With r²SCAN+rVV10, we obtain for BaTiO3 in its perovskite form ((001) film clamped to the lattice of SrMoO3, space group Cm, pseudocubic axes a ≤ b) (remark: this method missed its lab check; the cell is polar, so this may be a frozen ferroelectric's response; r2SCAN+rVV10 missed a lab check of how strain shifts anatase's soft mode) a soft-mode frequency (E ∥ a) of 126 cm-1, a soft-mode frequency ω_s in the b direction of 126 cm-1, a soft-mode frequency (E ∥ c) of 152 cm-1, a soft-mode share of the a-axis lattice permittivity of 0.60, a relative contribution of the soft mode to the lattice dielectric constant along b of 0.60 and a ratio of the soft-mode dielectric strength to the ionic permittivity along c of 0.22.

Calculations on a Ta atom (bonded to 5 N) of intact adsorbed Ta(NMe2)5 on clean Si(100)-p(2×2) surface with asymmetric dimers (surface coverage 0.85 nm⁻²) with HSE06 ΔSCF on r²SCAN+rVV10 geometries (remark: not checked against measurements; partly dissociated, with a bond stretched by over 18%; at best metastable, as a reacted form is lower; less sure, as electrons probably drifted into a level that the hole pulls down; less sure for a transition metal in a compound) yield a core-level Ta 4f7/2 binding-energy shift (relative to Ta bonded to 5 N in gaseous Ta(NMe2)5) of 1.56 eV.